| crystal | space group | system | method | remark | upper cutoff frequency for 50% of the cumulative phonon thermal conductivity [THz] | phonon mean-free-path threshold below which 50% of heat conduction occurs [nm] |
|---|---|---|---|---|---|---|
| 4H-carborundum | - | Mo on the Si site, 4H, Si(k) site, q = +2, defect concentration 1×10²⁰ cm⁻³, T = 300 K, RTA, free-carrier scattering neglected | HSE06 (partly with r2SCAN force constants) + T-matrix and Boltzmann transport | the same calculation in r2SCAN missed its lab check on dopants that give free carriers; the defect's scattering is probably a little low; from a small supercell, whose images affect the defect strongly | 2.4 | 1700 |
| cubic carbon (C) | Fd-3m | Ge on a lattice site, 1e20 neutral defects per cm³ at 300 K, in the relaxation time approximation | HSE06 (partly with r2SCAN force constants) + T-matrix and Boltzmann transport | the same calculation in r2SCAN missed its lab check | 5.6 | 720 |
| rhombohedral IGZO (ZnInGaO4) | R3m | Al on the In site, RTA, T = 300 K, defect concentration 1×10²⁰ cm⁻³, charge state 0, ordered model | PBEsol (partly with r2SCAN force constants) + T-matrix and Boltzmann transport | the same calculation in r2SCAN missed its lab check; the real, disordered material conducts heat much less well | 1.6 | 210 |
| monoclinic gallia | - | H on the O site, 3-fold O site (bonded to 2 tetrahedral Ga), q = +1, without phonon–carrier scattering, defect density 1e20 cm⁻³, within the RTA at 300 K | PBEsol (partly with r2SCAN force constants) + T-matrix and Boltzmann transport | the same calculation in r2SCAN missed its lab check on dopants that give free carriers; the defect's scattering is probably a little low | 2.1 | 79 |
| alpha-aluminium oxide | R-3c | Hf on the Al site, charge state +1, free-carrier scattering neglected, defect concentration 1 × 10²⁰ cm⁻³, T = 300 K, RTA | PBEsol (partly with r2SCAN force constants) + T-matrix and Boltzmann transport | the same calculation in r2SCAN missed its lab check on dopants that give free carriers; the defect's scattering is probably a little low; may not be converged in the phonon mesh | 5.4 | 25 |
| c-boron nitride | - | O on the N site, charge state +1, free-carrier scattering neglected, defect concentration 1 × 10²⁰ cm⁻³, T = 300 K, RTA | HSE06 (partly with r2SCAN force constants) + T-matrix and Boltzmann transport | the same calculation in r2SCAN missed its lab check on dopants that give free carriers; the defect's scattering is probably a little low | 9.1 | 420 |
| MgO | Fm-3m | Na on Mg's site, charge -1, no free-carrier scattering, 1e20 defects/cm³, 300 K, relaxation-time approximation | r2SCAN + T-matrix and Boltzmann transport | this method missed its lab check on dopants that give free carriers; the defect's scattering is probably a little low | 6.3 | 40 |
| zincblende gallium(III) arsenide | F-43m | Er on the Ga site, 1e20 neutral defects per cm³ at 300 K, in the relaxation time approximation | r2SCAN + T-matrix and Boltzmann transport | this method missed its lab check | 2.2 | 84 |
| wurtzite GaN | P63mc | interstitial O, charge -2, no free-carrier scattering, 1e20 defects/cm³, 300 K, relaxation-time approximation | PBEsol (partly with r2SCAN force constants) + T-matrix and Boltzmann transport | the same calculation in r2SCAN missed its lab check on dopants that give free carriers; the defect's scattering is probably a little low | 2.0 | 750 |
| wurtzite zinc(II) oxide | P63mc | H at an interstitial site, charge state +1, free-carrier scattering neglected, defect concentration 1 × 10²⁰ cm⁻³, T = 300 K, RTA | r2SCAN + T-matrix and Boltzmann transport | this method missed its lab check on dopants that give free carriers; the defect's scattering is probably a little low; rough, as an atom is too loosely held to be harmonic | 2.4 | 46 |
| zincblende indium(III) phosphide | F-43m | Si on the In site, charge state +1, free-carrier scattering neglected, defect concentration 1 × 10²⁰ cm⁻³, T = 300 K, RTA | r2SCAN + T-matrix and Boltzmann transport | this method missed its lab check on dopants that give free carriers; the defect's scattering is probably a little low | 1.2 | 540 |
| bixbyite In2O3 | Ia-3 | W on In's site, C2-symmetric In site, charge +3, no free-carrier scattering, 1e20 defects/cm³, 300 K, relaxation-time approximation | PBEsol (partly with r2SCAN force constants) + T-matrix and Boltzmann transport | the same calculation in r2SCAN missed its lab check on dopants that give free carriers; the defect's scattering is probably a little low | 1.2 | 180 |
| rutile SnO2 | P42/mnm | vacancy on O's site, neutral, 1e20 defects/cm³, 300 K, relaxation-time approximation | r2SCAN + T-matrix and Boltzmann transport | this method missed its lab check; a lower structure may have been missed; this charge state may not be the stable one | 3.2 | 31 |
| diamond-cubic germanium | - | As on a lattice site, charge state +1, free-carrier scattering neglected, defect concentration 1 × 10²⁰ cm⁻³, T = 300 K, RTA | HSE06 (partly with r2SCAN force constants) + T-matrix and Boltzmann transport | the same calculation in r2SCAN missed its lab check on dopants that give free carriers | 1.5 | 460 |
| zincblende aluminium phosphide | - | H at an interstitial site, charge state +1, free-carrier scattering neglected, defect concentration 1 × 10²⁰ cm⁻³, T = 300 K, RTA | r2SCAN + T-matrix and Boltzmann transport | this method missed its lab check on dopants that give free carriers; the defect's scattering is probably a little low; rough, as an atom is too loosely held to be harmonic | 4.3 | 51 |
| zincblende GeSi | - | La on the Ge site, ordered model, charge -1, La relaxed off the site, like an interstitial beside a vacancy, no free-carrier scattering, 1e20 defects/cm³, 300 K, relaxation-time approximation | r2SCAN + T-matrix and Boltzmann transport | this method missed its lab check on dopants that give free carriers; the real, disordered material conducts heat much less well; rough, as an atom is too loosely held to be harmonic | 1.2 | 120 |
| wurtzite aluminium nitride | - | W at an interstitial site, 1e20 neutral defects per cm³ at 300 K, in the relaxation time approximation | HSE06 (partly with r2SCAN force constants) + T-matrix and Boltzmann transport | the same calculation in r2SCAN missed its lab check; from a small supercell, whose images affect the defect strongly | 3.3 | 70 |
| monoclinic zirconium oxide | - | B on the Zr site, charge state -1, off-site B (interstitial–vacancy-like), free-carrier scattering neglected, defect concentration 1×10²⁰ cm⁻³, 300 K, RTA | HSE06 (partly with r2SCAN force constants) + T-matrix and Boltzmann transport | the same calculation in r2SCAN missed its lab check on dopants that give free carriers; the defect's scattering is probably a little low; the host's anharmonic force constants fit less well than usual | 2.6 | 26 |
| zincblende aluminium arsenide | - | B on the Al site, 1e20 neutral defects per cm³ at 300 K, in the relaxation time approximation | r2SCAN + T-matrix and Boltzmann transport | this method missed its lab check | 1.9 | 410 |
| zinc-blende GaP | F-43m | W on Ga's site, charge -1, no free-carrier scattering, 1e20 defects/cm³, 300 K, relaxation-time approximation | HSE06 (partly with r2SCAN force constants) + T-matrix and Boltzmann transport | the same calculation in r2SCAN missed its lab check on dopants that give free carriers; the defect's scattering is probably a little low; from a small supercell, whose images affect the defect strongly | 1.6 | 410 |
| c-elemental silicon | - | Ir on a lattice site, 1 × 10²⁰ cm⁻³ neutral defects, each with 1 unpaired spin, at 300 K within the RTA | HSE06 (partly with r2SCAN force constants) + T-matrix and Boltzmann transport | the same calculation in r2SCAN missed its lab check; leaves out scattering by the defect's spin or reorientation; rough, as its electronic state depends on the k-points | 4.1 | 59 |
| cubic boron monophosphide | - | F on the P site, neutral, F relaxed off-center, defect concentration 1 × 10²⁰ cm⁻³, 300 K, RTA | r2SCAN + T-matrix and Boltzmann transport | this method missed its lab check | 2.9 | 620 |
| β-trisilicon tetranitride | - | Sn on the Si site, charge state -2, off-site Sn (interstitial–vacancy-like), free-carrier scattering neglected, defect concentration 1×10²⁰ cm⁻³, 300 K, RTA | HSE06 (partly with r2SCAN force constants) + T-matrix and Boltzmann transport | the same calculation in r2SCAN missed its lab check on dopants that give free carriers; the defect's scattering is probably a little low; this method makes the pure crystal's conductivity far too high | 3.5 | 120 |